At the HSE with exact exchange tuned to Koopmans' condition for each design level, an excess hole in strained corundum-type In2O3 (ε = −1.6%, −1%) shows a residual energy after hole removal of 0.000 eV.